Simulation summary

[GGA-PBE] Mg2GeSiO6 in R3, In_Si defect, sublattice concentration 1/4: net μ_spin per cell = 1 μB, highest spin magnetic moment among all atomic sites = 0.078 μB
[LAK] PbSi2N4 in I-42d, Sb substituting for Pb, 1 in 4 (remark: doubtful): net μ_spin per cell = 0.001 μB, highest spin magnetic moment among all atomic sites = 0.000 μB
[PBE+D3(BJ)] Sb2S3 in C2/m, v_Sb× defect (5-fold site), 30 atoms/cell (remark: doubtful): net μ_spin per cell = 0.335 μB, highest spin magnetic moment among all atomic sites = 0.027 μB
[r2SCAN+D3(BJ)-ATM] CdZn2Se3 in P3m1, v_Cd× defect (site 1 of 2), 48 atoms/cell (remark: doubtful): net μ_spin per cell = 0.222 μB, highest spin magnetic moment among all atomic sites = 0.016 μB
[GGA-PBEsol] HfZr3O8 in I-42m, Ta_Zr defect (site 1 of 2), sublattice concentration 1/12 (remark: doubtful: the moment doesn't fit the electron count, so bands are partly filled on this k-mesh): net μ_spin per cell = 0.777 μB, highest spin magnetic moment among all atomic sites = 0.260 μB
[PBE+D4] BiTeCl in P63mc, Sb substituting for Te, under +4.5% of biaxial strain in the (0001) plane (on the ordered crystal's own axes), 25% Sb (remark: doubtful): net μ_spin per cell = 0.225 μB, highest spin magnetic moment among all atomic sites = 0.055 μB
[r²SCAN] WO3 in Pm-3m, H_i× defect, 32 atoms/cell: net μ_spin per cell = 1 μB, highest spin magnetic moment among all atomic sites = 0.384 μB
[GGA-PBE] WMoS2Se2 in P3m1, Se_W× defect (next to 6 S), 36 atoms/cell: net μ_spin per cell = 0.000 μB, highest spin magnetic moment among all atomic sites = 0.000 μB
[GGA-PBEsol] BaSb2O6 in P-31m, neutral Sb vacancy, 27-atom cell: net μ_spin per cell = 5 μB, highest spin magnetic moment among all atomic sites = 0.575 μB
[PBE+U] ScInGa2O6 in R3, Zn_Ga defect (site 2 of 2), doped with 25% zinc: net μ_spin per cell = 0.997 μB, highest spin magnetic moment among all atomic sites = 0.111 μB
[r²SCAN] orthorhombic YAlO3, v_Al× defect, 40 atoms/cell: net μ_spin per cell = 3 μB, highest spin magnetic moment among all atomic sites = 0.457 μB
[GGA-PBEsol] MnSe in R-3m, P_Se defect, sublattice concentration 1/14 (remark: doubtful): net μ_spin per cell = 0.001 μB, highest spin magnetic moment among all atomic sites = 3.918 μB
[r2SCAN+rVV10] Mg4Se3S in Pm-3m, Cl_S defect, sublattice concentration 1/4 (remark: doubtful): net μ_spin per cell = 0.111 μB, highest spin magnetic moment among all atomic sites = 0.005 μB
[LDA] WMoO6 in P4mm, N_O defect (next to 1 W), doped with 16.7% nitrogen: net μ_spin per cell = 1 μB, highest spin magnetic moment among all atomic sites = 0.505 μB
[r²SCAN] Sn3Ge3N8 in R-3m, Cr_Ge defect (4-fold site), sublattice concentration 1/6 (remark: doubtful): net μ_spin per cell = 2 μB
[PBE+D3] InGaMgO4 in R3m, neutral Mg vacancy, 28-atom cell: net μ_spin per cell = 2 μB, highest spin magnetic moment among all atomic sites = 0.482 μB